DFT results

Within rev-vdW-DF2, the band of the Si-O stretch of OH bonded to Si (mixed with the motion of the slab's own bonds; the lower in wavenumber of 2 such; one mode per cell) at the reacting site before the step O-HfCl3* + H2O2 → O-HfCl2(OOH)* + HCl (earlier: HfCl4 binds at O-H and loses Cl as HCl) on α-cristobalite SiO$_2$(101) slab bearing 4.9 single silanols (≡Si-OH) per square nanometer of surface (cell covering 1.6 square nanometres) (remark: not checked against measurements) is found to have an IR intensity per cell with the field normal to the surface of 21 km/mol. The band of the rock of CH2 bonded to C and N (mixed with the rock of CH3 bonded to C; the lower in wavenumber of 2 such; one mode per cell) at the reacting site before the step N-Hf(NH2)(NEtMe)2* + NH3 → N-Hf(NH2)2(NEtMe)* + HNEtMe (earlier: Hf(NEtMe)4 binds at N-H and loses NEtMe as HNEtMe, then NH3 replaces the grafted group's NEtMe with NH2, releasing HNEtMe) on β-Si$_3$N$_4$(0001) functionalized with NH$_2$ at 6.0/nm² and NH at 6.0/nm² (cell covering 1.5 square nanometres) was studied in rev-vdW-DF2 (remark: not checked against measurements), where its IR intensity per cell with the field normal to the surface equals 0.1 km/mol. The band of the antisymmetric deformation of GeH3 bonded to Si (mixed with the antisymmetric deformation of GeH3 bonded to Ge; 2 modes per cell) at the reacting site after the step Ge2H6(g) → GeH3* + GeH3* (at the two atoms of one dimer (bare Si and bare Ge)) on otherwise H-terminated Si(001)-2×1 (cell covering 2.4 square nanometres) was studied in PBEsol (remark: not checked against measurements; the product may have lower forms; rough, from few k-points), where its total in-plane IR intensity per cell (both components added) equals 49 km/mol. Within PBEsol, the band of the antisymmetric C-H stretch of CH3 bonded to Si (6 modes per cell) at the reacting site after the step O-H* + SiMe3(NMe2) → O-SiMe3* + HNMe2 on hydroxyl-terminated hexagonal La$_2$O$_3$(0001) with a surface OH density of 10.0 nm⁻² (cell covering 1.2 square nanometres) (remark: not checked against measurements; one of several forms of this termination; the product may have lower forms; rough, from few k-points) is found to have a total in-plane IR intensity per cell (both components added) of 59 km/mol. The band of the symmetric N-C stretch of CH3 bonded to N (one mode per cell) at the reacting site after the step SiMe3(NMe2) → SiMe3* + NMe2* on bare MgO(100) (1.4 nm² cell) was studied in rev-vdW-DF2 (remark: not checked against measurements; the product may have lower forms), where its IR intensity per cell with the field normal to the surface equals 8.6 km/mol. The band of the O-H stretch of weakly hydrogen-bonded OH bonded to two Al (the higher in wavenumber of 2 such; one mode per cell) at the reacting site before the step O-SiMe3* + ZnEt2 → O-ZnEt* + SiMe3Et (earlier: SiMe3(NMe2) binds at O-H and loses NMe2 as HNMe2) on hydroxyl-covered (0001) face of alpha-Al$_2$O$_3$ with 15.3 bridged OH groups/nm² (cell covering 1.4 square nanometres) was studied in PBEsol (remark: not checked against measurements), where its IR intensity per cell with the field normal to the surface equals 61 km/mol. The band of the antisymmetric W-F stretch of F bonded to Mo and W (the higher in wavenumber of 2 such; one mode per cell) at the reacting site before the step WF4* → WF3* + F* (earlier: WF6 dissociates at its bond to F, then the fragment gives F to the face) on clean Mo(110) surface (cell covering 1.1 square nanometres) was studied in PBEsol (remark: not checked against measurements), where its IR intensity per cell with the field normal to the surface equals 0.4 km/mol. Within PBEsol, the band of the O-H stretch of OH bonded to two Hf (3 modes per cell) at the reacting site before the step O-H* + MoO2Cl2 → O-MoO2Cl* + HCl on hydroxylated monoclinic HfO2(001), with 7.6 bridging OH per nm² (1.1 nm² cell) (remark: not checked against measurements) is found to have an IR intensity per cell with the field normal to the surface of 31 km/mol.